DFT results

compound  space group  functional  result
tetragonal CaAgAsO4  I-4  PBEsol  frequency of the lowest Γ-point optical mode (negative values denote imaginary frequencies) 49.44 cm⁻¹; orientationally averaged electronic relative permittivity ε_r,∞ 3.101; mean long-wavelength refractive index 1.761
trigonal ordered Sn0.25Si0.75  P-3m1  PBEsol  frequency of the lowest Γ-point optical mode (negative values denote imaginary frequencies) 45.55 cm⁻¹; average lattice thermal conductivity at 300 K 40.30 W m⁻¹ K⁻¹; κ_L (⊥ c, 300 K) 46.71 W m⁻¹ K⁻¹; κ_L,c(300 K) 27.48 W m⁻¹ K⁻¹; direction-averaged lattice contribution to the thermal conductivity at 300 K with every element isotopically pure 44.72 W m⁻¹ K⁻¹